{"compound": "Mn4TaTi3", "space_group": "Fmmm", "method": "hybrid DFT (HSE06)", "calculated energy band gap [eV]": 0.00}
{"compound": "CoCu6Pt", "space_group": "P-6m2", "method": "DFT (PBEsol)", "magnetic moment [μ_B/atom]": 0.18}
{"compound": "Ir2Ni2Ru3", "space_group": "R-3m", "system": "ε_biax = +2% in the (10-10) plane", "method": "DFT (LDA)", "mean density of states in a window of roughly ±0.2 eV centred on EF [states/eV per atom]": 1.354}
{"compound": "Ca2CrTaO6", "space_group": "C2/m", "method": "OFR2", "magnetic moment [μ_B/atom]": 0.30}
{"compound": "GeLi2S4Sn", "space_group": "Cm", "system": "ε_biax = -0.5% in the (100) plane", "method": "LAK", "electron effective mass [m0]": 0.59}
{"compound": "C5H4N2O3S2", "space_group": "P-1", "system": "at 2 GPa", "method": "r2SCAN+rVV10", "electron effective mass [m0]": 1.98}
{"compound": "YZnAsO", "space_group": "P4/nmm", "method": "DFT (r2SCAN)", "remark": "doubtful", "electron effective mass [m0]": 0.27}
{"compound": "Pt7Sn", "space_group": "Fm-3m", "method": "DFT (PBEsol)", "bulk modulus K [GPa]": 258}
{"compound": "C6H18Cr2N12", "space_group": "R-3", "system": "uniaxial strain ∥ [1-100]: -1.6%", "method": "hybrid DFT (HSE06)", "electron effective mass [m0]": 3.13}
{"compound": "Al2NiRu2", "space_group": "I4mm", "method": "DFT (r2SCAN)", "lattice parameter along the a axis [Å]": 2.955, "c [Å]": 14.64, "mass density [g/cm3]": 8.174, "average nearest-neighbor distance [Å]": 2.535, "smallest first-neighbour distance of nickel [Å]": 2.498, "distance from nickel to the furthest atom in its first coordination sphere [Å]": 3.020}
{"compound": "Mo3Se4Te2", "space_group": "P3m1", "system": "pressure: 1 GPa", "method": "rev-vdW-DF2", "calculated minimum direct band gap [eV]": 0.701}
{"compound": "C18H12Br4", "space_group": "P-1", "system": "ε_biax = +2.4% in the (001) plane", "method": "HSE06+D3", "distance from hydrogen to the furthest atom in its first coordination sphere [Å]": 1.088}
{"compound": "Mg2P2Pt5", "space_group": "P4/mmm", "method": "r2SCAN+rVV10", "mean density of states in a window of roughly ±0.2 eV centred on EF [states/eV per atom]": 0.193}
{"compound": "Al3Ga5NSb7", "space_group": "Pmm2", "method": "PET-OMAD-S (machine-learned potential)", "cell volume per atom [Å3/atom]": 25.7}
{"compound": "La2Au6Al", "space_group": "P-3m1", "system": "+0.8% uniaxial strain along [0001]", "method": "MACE-MPA-0 (machine-learned potential)", "cell volume per atom [Å3/atom]": 22.2}
{"compound": "MgPb2Te4Zn", "space_group": "Pm", "method": "TASK", "calculated minimum direct band gap [eV]": 2.640}